Formula & Symmetry & Functional & Result \\
\hline
Ag2SiP2 & No. 122 & DFT (r2SCAN) & volume 18 Å³ per atom \\
Y5Si3 & P63/mcm & G₀W₀@r²SCAN & lifetime of electrons at 2 eV by G0W0 4.3 fs; inelastic mean free path of electrons at 2 eV by G0W0 1.1 nm; inelastic mean free path of electrons at 5 eV by G0W0 0.3 nm; lifetime of holes at 2 eV by G0W0 4.7 fs; inelastic mean free path of holes at 2 eV by G0W0 1.0 nm \\
Cs2PtC2 & No. 164 & DFT (r2SCAN) & density 5.51 g/cm³; energy above competing phases -50 meV/atom; cohesive energy 4.63 eV/atom \\
LuMg2Ir & No. 63 & DFT (r2SCAN) & shear modulus 35 GPa; Young's modulus 92 GPa \\
Sc4Ir3 & No. 166 & r²SCAN+D4 & bulk modulus 140 GPa \\
CaRhGe & No. 129 & DFT (r2SCAN) & volume 20 Å³ per atom \\
K2ZnTe2 & No. 72 & ensemble Monte Carlo (on r²SCAN's valleys corrected by HSE06) & maximum drift velocity of electrons 0.44 10⁷ cm/s; field at which electrons reach 90% of their maximum velocity 200 kV/cm; electron mobility along the field by Monte Carlo 27 cm²/(V s); mean energy of electrons at 100 kV/cm 0.053 eV; mean velocity of electrons over their first 50 nm at 100 kV/cm 0.24 10⁷ cm/s; drift velocity of electrons at 100 kV/cm 0.25 10⁷ cm/s \\
VMoAs2 & No. 26 & r²SCAN, from the optical spectrum & plasma energy of the free electrons 1.20 eV \\
Rb2PtC2 & No. 164 & DFT (r2SCAN) & lattice thermal conductivity along a at 300 K by the Boltzmann equation in r2SCAN 1.44 W/(m K); lattice thermal conductivity along b at 300 K by the Boltzmann equation in r2SCAN 1.44 W/(m K); lattice thermal conductivity along c at 300 K by the Boltzmann equation in r2SCAN 16.56 W/(m K); free path beyond which half of the heat is carried at 300 K by the Boltzmann equation in r2SCAN 17.9 nm; mean lattice thermal conductivity with one isotope of each element at 300 K by the Boltzmann equation in r2SCAN 6.51 W/(m K); share of the heat-carrying phonons' scattering that is by four-phonon collisions at 300 K by the Boltzmann equation in r2SCAN 19.2 % \\
FeAsTe & P21/c & DFT (r2SCAN) & bulk modulus 118 GPa \\
Zr4N & No. 64 & r²SCAN+rVV10 & volume 19 Å³ per atom \\
AlSiCN & P3m1 & DFT (r2SCAN) & density 3.24 g/cm³; energy above competing phases 38 meV/atom; cohesive energy 6.09 eV/atom \\